HSE12s predicts that the (100) facet of CsMgBi (P4/nmm) (5.0-Å-thick slab) has a calculated smallest direct gap of 1.295 eV.
PBEsol gives neutral V$_{\mathrm{Ti}}$ (next to 3 Ti, 12 Zn and 1 Zr) in ZrTi$_3$Zn$_8$ (P3m1) (supercell size: 36 atoms, reference: pure elements) a defect formation energy of 2.29 eV.
PBEsol predicts that P substituting for As (site 3 of 3) in Ca2NbNi3As4 (C222) (1 in 12) has a substitution energy of -0.49 eV.
HSE06 gives Sr$_2$ScAg$_4$Ge$_3$ (P$\bar{4}$m2) a calculated band gap of 0.00 eV.
r2SCAN+SOC predicts that a neutral Te vacancy (site 3 of 6) in TiMo3Se2Te6 (P3m1) (36-atom cell) has a density of states within about 0.4 eV of the Fermi level of 0.326 states/eV per atom.
r2SCAN predicts that the (100) facet of Ba$_2$GaSnAs (P2$_1$/m) (22.6-Å-thick slab) has a mean distance to the nearest neighbour of 2.788 Å, a distance between the film's outermost nuclei of 20.55 Å and a shortest distance between two atoms of 2.388 Å.
r2SCAN+rVV10+SOC predicts that Mg$_{\mathrm{Ag}}$ (next to 12 Ag) in Ag$_3$Cu$_2$ (R$\bar{3}$m) (site fraction 1/21) has a density of states within about 0.4 eV of the Fermi level of 0.284 states/eV per atom.
r2SCAN predicts that P$_{\mathrm{S}}$ (next to 6 Mg) in MgPbSSe (P$\bar{6}$m2) (site fraction 1/8) has a lattice constant a of 3.972 Å, a lattice constant c of 13.85 Å, a mean distance from the doped site to its 6 nearest neighbours of 2.751 Å and a change in volume per atom of 0.387 %.
HISS gives the (10-10) surface of CsInBr3 (R-3) (7.0 Å film) an ionization energy of 5.57 eV.
SOGGA11 predicts that Sr$_4$Ca$_6$Pd$_3$Ir (P1) (remark: doubtful: it includes the strain energy of another functional's geometry) has an energy of formation of -0.30 eV/atom.
revPBE0 gives BaFeS$_2$O$_8$ (P$\bar{3}$) a calculated gap between filled and empty levels of 4.812 eV and a largest spin moment on one atom of 3.638 μB.
PBEsol predicts that Sn$_3$Bi$_6$SbAs$_2$ (C2/m) has a volume of 29.2 Å³/atom.